| compound | space group | system | method | volume [A^3/atom] |
|---|---|---|---|---|
| tetragonal AgAlSiTe4 | I-4 | +0.8% [001] uniaxial strain | PET-OMAD-S (machine-learned potential) | 30 |
| monoclinic Ir3RhAl4 | P2/m | - | PET-MAD-S 1.6 (machine-learned potential) | 14 |
| La4Ge2SSe | Cmmm | at 1 GPa | HSE | 28 |
| rhombohedral ZrTiV3Ni | R3m | - | r²SCAN+rVV10 | 15 |
| tetragonal HfOSe | P4/nmm | (110) biaxial strain, ε = -2.25% | MACE-MPA-0 (machine-learned potential) | 14 |
| monoclinic In3AlN3As | Pm | (100) biaxial strain, ε = -2.4% | r²SCAN | 16 |
| Y4Hf2As5P | Cm | +1.2% uniaxial strain along [010] | r²SCAN | 23 |
| hexagonal LaGe4C4 | P-6m2 | - | r²SCAN | 20 |
| orthorhombic Rb2PbSb2 | Ibam | - | SevenNet-0+D3(BJ) (machine-learned potential) | 43 |
| monoclinic PtAg2Au2 | Cm | - | HSE | 17 |
| Sr4GeSeCl2 | P2/m | - | GGA-PBEsol | 30 |
| β-O | R-3m | - | vdW-DF-C09 | 15 |